hexagonal Sc3AlC (No. 194) (at the lattice parameters of Sc3AlO) was studied in HSE12, where its calculated band gap equals 0.00 eV.
Within DFT-HSE06, orthorhombic Y2Mn2FeCoGe4 (No. 21) is found to have a calculated band gap of 0.00 eV.